First-principles data

Within HISS, a regular Al atom (as a self-trapping site) near the interface of amorphous Al2O3 on amorphous InGaZn4O7 (d = 3.7 Å from interface 2 into a-Al₂O₃, local coordination 4 × O) (remark: one site in one model; shallow levels aren't counted) is found to have a thermodynamically stable charge state for all Fermi levels in the gap of amorphous InGaZn₄O₇ of 0.00 e.